DFT results

Task: estimate the r2SCAN result for Fe_Co in Hf₃RhCo₂ [No. 123] (1 of 8 replaced) (remark: doubtful).
Answer: total spin magnetic moment of the cell 9.239 μB and max. atomic spin moment m_s 1.433 μB

Q: What does r2SCAN+D3(BJ)-ATM give for neutral Va_K in ordered Rb₀.₇₅K₀.₂₅H [No. 221] (32-atom supercell) (remark: doubtful)?
A: The total spin magnetic moment of the cell is 1 μB.